Computed values

(101)-oriented α-cristobalite SiO₂ with a single-silanol surface concentration of 4.9 × 10¹⁴ cm⁻², Fe atom (in C8H17FeN2; bonded to 2 N, and to 2 O of the surface) of the adsorbed product of the step O-H* + Fe(iPr-amd)2 → O-Fe(iPr-amd)* + HiPr-amd (iPr-amd = N,N'-diisopropylacetamidinato), adsorbed at a surface density of 0.61 × 10¹⁴ per cm² / r2SCAN+rVV10 (remark: the product may have lower forms) / shortest Fe–N bond length 2.01 angstrom / maximum Fe–N bond length 2.13 angstrom / shortest Fe–O_surf bond distance 1.85 angstrom / d_max(Fe–O) to the surface 2.26 angstrom / height h above the top non-H atom of the adsorbate-free slab 0.8 angstrom
short-circuited Au(001)/PbZr₀.₅Ti₀.₅O₃(001)/Au(001) capacitor with a tetragonal P4mm film, 16 cation planes thick, ending in (Zr,Ti)O2 below and PbO above, ordered alloy, fcc Au strained to fit the film, abrupt single-domain model, polarized toward the top interface / TASK on r2SCAN+rVV10 geometries (remark: the same calculation in HSE06 missed its lab check; sensitive to the k-mesh) / EC − EF at the interface that the polarisation points away from 2.35 eV / conduction-band offset from the electrode Fermi level (P toward the interface) 1.04 eV / hole Schottky barrier height with polarization pointing away from the interface 1.08 eV / Φp (P pointing toward the interface) 2.38 eV
wurtzite AlN [P6₃mc, no. 186], substitutional Mg impurity at the Al site next to a substitutional Ca impurity at the Al site, net charge -1, electron spin 1/2, roughly Cs local symmetry / HSE06 / total aluminum spin population 0.00 electrons / total calcium spin population 0.05 electrons / total magnesium spin population 0.00 electrons / total nitrogen spin population 0.95 electrons
Ta(110) with 3.3 F per nm² on its terrace, etch step *TaF3 + *F → TaF4(g) (the Ta is an adatom, and takes F from the terrace), 1.23 nm² cell / r2SCAN+rVV10 (remark: not checked against measurements; a lower path may exist; the open-shell product is less sure) / largest cumulative energy rise from any state to a later one on the reaction and desorption pathway 3.93 eV
GaAs [F-43m, no. 216], Ge dopant on the Ga sublattice at the As-core Lomer dislocation (pure edge), Burgers vector 1/2⟨110⟩, line along ⟨110⟩, glide plane (001), core structure: 5/7 ring, one defect per 16.0 Å of line / dielectric-dependent r2SCAN hybrid on r2SCAN geometries (remark: the same calculation in r2SCAN missed its lab check in Si; includes the potential of a charged line, which depends on the cell; the crystal between the cell's cores is strongly sheared) / segregation energy to the dislocation for charge state +1, sign chosen so that positive means attraction 0.03 eV
short-circuited Pt(001)/PbTiO₃(001)/Pt(001) capacitor with a tetragonal P4mm film, 17 cation planes thick, ending in TiO2, fcc Pt strained to fit the film, abrupt single-domain model, with Al in place of all the outermost cations at its top interface, polarized toward the top interface, reached by spontaneous reversal from the opposite polarity / HSE06 band edges on the r2SCAN+rVV10 line-up (remark: this method missed its lab check; carriers spilled into the film in r2SCAN+rVV10, so barriers and fields reflect a pinned band edge, not the interface) / EC − EF at the interface that the polarisation points away from 1.16 eV / conduction-band offset from the electrode Fermi level (P toward the interface) 0.38 eV / hole Schottky barrier height with polarization pointing away from the interface 1.73 eV / Φp (P pointing toward the interface) 2.51 eV
monoclinic ZrO₂ [P2₁/c, no. 14], substitutional Sr impurity at the Zr site next to a substitutional Ge impurity at the Zr site, charge -1, spin 1/2, about C1 symmetry, nucleus: Zr with 7 O at 2.07 to 2.21 Å, 2.16 Å from the atom with the most spin / PBEsol on HSE06 geometries (remark: this charge is never the stable one; the sign means little, as η is near 1) / ⁹¹Zr quadrupole coupling constant CQ -23.7 MHz
lone indium (In) atom on free-standing pristine monolayer 1H-MoS₂, lattice stretched 4% in both in-plane directions / RPBE on r2SCAN+rVV10 geometries (remark: the same calculation in r2SCAN+rVV10 missed its lab check) / E_ads at the most favorable site, referenced to the isolated atom, positive for binding 1.27 eV / transition-state energy for penetration relative to the free atom 3.63 eV
gas-phase proton-transfer reaction Ti(CH₃)Cl₃ + N₂H₄ → Ti(NH₂NH)(CH₃)Cl₂ + HCl / ωB97X-D3(BJ) / r_Ti–N (new bond in product 1) 1.85 angstrom / Mayer bond order of the new Ti-N bond in the first product 1.39 / first product's Hirshfeld charge on titanium 0.44 e / r_H–Cl (new bond in product 2) 1.28 angstrom / BO_Mayer(H–Cl) of the new bond in product 2 0.99
As vacancy in the interfacial region of pseudomorphic In₀.₅Al₀.₅As on In₀.₅Ga₀.₅As(001), 0.7 Å into the In0.5Ga0.5As from interface 1, at a site bonded to 1 Al + 1 Ga + 2 In / HSE06 (remark: one site in one model; this method missed its lab check) / a_iso (27Al, atom with the most spin, q = -2) 254.3 MHz
bare Al(111), ordered monolayer of the thiol C6H5F9S (R-SH → RS* + ½ H2, R = 1H,1H,2H,2H-perfluorohexyl) / rev-vdW-DF2 (remark: not checked against measurements; a thicker slab binds a little more weakly; a small difference, which magnifies errors) / grafting energy per additional molecule between grafting densities of 2.42 and 2.90 nm⁻² (negative = favourable) -1.9 eV / grafting energy per additional molecule between grafting densities of 2.90 and 3.63 nm⁻² (negative = favourable) -1.9 eV
single Fe adatom at a type-A step edge (square microfacet) of Au(111) / transition-state theory on RPBE with r2SCAN+rVV10's prefactor (remark: the same calculation in r2SCAN+rVV10 missed its lab check on barriers; the adatom is metastable, as it's lower once it enters or rearranges the surface; only a scale, as the barrier is under 3 kT) / hop frequency per pathway on the terrace at 250 °C 1.5e+11 s⁻¹ / hop frequency per pathway on the terrace at 400 °C 2.6e+11 s⁻¹